First-principles data

When c-boron monoarsenide (-1% [001] uniaxial strain) is calculated with PET-OMAD-S+D3(BJ) (machine-learned potential), the elastic strain energy is 0.819 meV atom⁻¹ and the uniaxial tensile stress (negative in compression) is -2.012 GPa.